Calculated properties

Calculations on MAX-phase V2GeC with GGA-PBEsol yield a lowest optical-branch frequency at the BZ center (negative for an imaginary mode) of 116.8 1/cm.